First-principles data

[DD-r2SCAN] 4H-carborundum, (V_C–Ge_Si) defect complex, at the h site of Si and the k site of C, spin moment 0 μB in charge state +2 and 1 μB in charge state +1 (remark: the carrier changes its orbital on the way; such barriers missed their lab check, and real ones can be far lower): Marcus capture barrier (electron capture at charge +2) = 0.64 eV, classical capture barrier from the configuration-coordinate curves (hole capture at charge +1) = 0.59 eV, Marcus capture barrier (hole capture at charge +1) = 0.60 eV
[HSE06 hybrid DFT] zinc-blende gallium monoarsenide [F-43m], (H_i–N_As) defect complex, spin magnetic moments of 1 and 0 μB in charge states 0 and -1, respectively, metastable in charge state 0 (remark: one vibration describes it poorly; from an extrapolated curve; such barriers missed their lab check, and real ones can be far lower): Marcus capture barrier (electron capture at charge 0) = 0.01 eV, classical capture barrier from the configuration-coordinate curves (hole capture at charge -1) = 0.01 eV, Marcus capture barrier (hole capture at charge -1) = 0.00 eV
[r2SCAN meta-GGA] quartz (silicon(IV) oxide) [P3221], (V_O–Zr_Si) defect complex, spin magnetic moments of 0 and 1 μB in charge states +2 and +1, respectively, metastable in charge state +1 (remark: it has rearranged away from the named sites; one charge is never the lowest (negative U); an unsure charge correction; other motions may carry the capture; one vibration describes it poorly; such barriers missed their lab check, and real ones can be far lower): Marcus capture barrier (electron capture at charge +2) = 0.31 eV
[r2SCAN meta-GGA] rutile titanium(IV) oxide [P42/mnm], Cu_Ti defect, net magnetization 2 μB (q = -1), 1 μB (q = -2) (remark: depends on the cell's size; the host also self-traps holes; such barriers missed their lab check, and real ones can be far lower): Marcus capture barrier (hole capture at charge -2) = 0.00 eV